DFT results

According to DFT (PBEsol), Hg3S2Te [Cm] (remark: doubtful: it relaxed to a cell whose proportions differ from the given one's by over 8%) has an average volume per atom of 28.3 Å^3/atom. According to rev-vdW-DF2, SnS2 [P-6m2] has a strong-absorption onset (α = 10 μm⁻¹) of 2.144 eV, an optical reflectance for 589 nm light of 29.92 %, an index of refraction at 589 nm of 3.356, an Im(ñ) at 589 nm of 0.428, an index of refraction at 193 nm of 1.779 and an Im(ñ) at 193 nm of 2.781. Measurements on SnS2 (P-3m1) find a refractive index of 2.16 (at 589 nm, least principal value). At the DFT-LDA level, Nb3P2 [P4/mbm] (on the lattice of Nb3B2) shows a DOS near EF (about ±0.2 eV) of 0.544 states/eV per atom. At the DFT-LDA level, NpRh2Ge2 [I4/mmm] shows an average volume per atom of 16.6 Å^3/atom.